We ran r²SCAN+U on CoSnF6 (R-3) and found that its bulk modulus is 25 GPa.
We ran r²SCAN on Hf2MnSi2 (C2/m) and found that its largest atomic moment is 2.60 μB, its magnetisation is 0.00 T, its size of the spin polarisation at Fermi level is 0.00 % and its lead of parallel spins over the best other order is -10 meV per magnetic atom.
We ran r²SCAN on tetragonal strontium nickel tungstate and found that its formation energy is -2.64 eV/atom.
When the (100) surface plane of Ti6PtIn (Pm-3) is calculated with r²SCAN, the surface energy is 1.88 J/m2.
When the (130) surface plane of LiAu4F5 (I4) is calculated with r²SCAN+rVV10 (remark: perhaps lowered by a distortion), the surface energy is 0.33 J/m2.
When GeSeS (I212121) is calculated with r²SCAN, the bulk modulus is 22 GPa.
When zinc-blende beryllium polonide is calculated with r²SCAN, the formation energy is -0.13 eV/atom.
When MgMo3S4 (P-1) is calculated with r²SCAN, the formation energy is -0.98 eV/atom.
We ran r²SCAN+rVV10 on Ag2ZnSiTe4 (I-4) and found that its density is 5.80 g/cm³, its energy above competing phases is 0 meV/atom and its cohesive energy is 3.05 eV/atom.
When Cr3GaN (P-4m2) is calculated with r²SCAN, the magnetic moment is 0.00 μB/atom.
When Mg3Pd (P63/mmc) is calculated with r²SCAN, the density is 3.84 g/cm³, the energy above competing phases is 26 meV/atom, the cohesive energy is 2.70 eV/atom and the states at Fermi level is 0.46 per eV per atom.
When Fe5Co3 (Im-3m) is calculated with r²SCAN, the tensile strain at the peak stress is 22 % and the ideal tensile strength along a cube axis is 19.1 GPa.